Crystal	Symmetry	System	Functional	Remark	Result
InGaZnO$_4$ (amorphous, quench rate = 3 K/ps)	-	Ga atom (neighbours O at 1.82, 1.86, 1.86 and 1.96 Å; nearest metal In at 3.01 Å; 2.01 Å from the defect) at an O vacancy (charge +1; the missing O was bonded to 1 In, 1 Ga and 2 Zn; nearest metals In at 1.7 Å, Ga at 2.0 Å, Zn at 2.3 Å, Zn at 2.6 Å and Ga at 3.5 Å)	HSE06 on r2SCAN geometries	a learned potential made the glass; this form is never the stable one in HSE06	site-projected s spin magnetisation (PAW sphere) -0.002 electrons; p contribution to the atom's net spin in its projector augmented-wave (PAW) sphere 0.000 electrons; d-orbital spin population in the atom's PAW sphere 0.004 electrons
1,3-dimethylimidazol-2-ylidene adsorbed on dried amorphous SiO2, with strained, exposed Si and 1.4 free OH per nm²	-	undissociated, 0.69 molecules/nm²	RPBE-D3//r2SCAN+rVV10	the same calculation in r2SCAN+rVV10 missed its lab check; one small patch, and a learned potential made the glass; the surface is metastable, as it has a lower form	binding energy to the surface (negative if bound) -2.73 eV
diamond cubic Si	Fd-3m	interstitial Tc, net spin 0 μB at charge +1 and 1 μB at charge 0	r2SCAN	such values missed their lab check	E$_{rel}$ (q = +1, from the q = 0 geometry) 0.02 eV; Huang-Rhys parameter for charge state +1, from the relaxed geometry of charge state 0 0.52; effective mode energy in charge state +1, one-dimensional +1/0 configuration coordinate 29 meV; E$_{rel}$ (q = 0, from the q = +1 geometry) 0.02 eV; Huang-Rhys parameter for charge state 0, from the relaxed geometry of charge state +1 0.52; effective mode energy in charge state 0, one-dimensional +1/0 configuration coordinate 29 meV
monoclinic HfO2	P21/c	interstitial H next to interstitial H, charge +1, spin 1/2, about C1 symmetry, nucleus: Hf with 7 O at 2.05 to 2.26 Å, 5.64 Å from the atom with the most spin	DD-PBE0 on HSE06 geometries	hardly checked against measurements for such a metal; this charge is never the stable one; the orbital term is left out, and may be large; the isotropic part lacks core polarization	¹⁷⁷Hf isotropic hyperfine parameter a$_{iso}$ 15.9 MHz; ¹⁷⁷Hf anisotropic hyperfine parameter b (A∥ = a + 2b) -0.40 MHz
the reaction H2* → 2 H* on Ru(0001) precovered with 1.3 (Cp) per nm²	-	1.59 nm² cell	harmonic transition-state theory on rev-vdW-DF2	this method missed its lab check on clean surfaces' barriers	log₁₀(k_−1/s⁻¹), reverse step, per site with θ = 1 for each reacting adsorbate, T = 300 °C 7.1; log₁₀ of the reaction probability per gas-surface collision at 300 °C, without blocking by the layer 0.0
SiH$_4$* → SiH$_3$* + H* on Si-terminated C54-TiSi$_2$(111) with preadsorbed CH$_3$CH(CH$_3$)O at 4.4 nm⁻²	-	in-plane cell area 1.36 nm²	optB88-vdW//rev-vdW-DF2	the same calculation in rev-vdW-DF2 missed its lab check on clean surfaces' barriers; the layer has a lower arrangement that the search missed; the surface itself rearranges; counts from the reactant's rearranged layer; the top may be too high, as its layer is in a higher form than the reactant's; the search may have missed a lower arrangement of the layer	energy of the activated complex relative to the reactant in the gas phase 0.67 eV
SiCl/Cu(111)	-	in-plane cell area 0.9 nm²	rev-vdW-DF2	lies above a mixture of thinner and denser layers in rev-vdW-DF2	work function for an areal density of 2.2 adsorbates per nm² 5.31 eV; average net Bader charge on each adsorbate at 2.2 nm^-2 0.09 e
bare Mo(110)	-	tetrakis(dimethylamido)hafnium adsorbed on a full inhibitor layer of butanethiol (bound by BuSH → C4H9S* + ½ H2; 5.9 per nm²), 1.54 nm² cell, gas at 10 Pa	transition-state theory on optB88-vdW//r2SCAN+rVV10	not checked against measurements; with estimated vibrations	log10 of the equilibrium fractional coverage by the intact molecule at 250 °C, ignoring reactions -8.3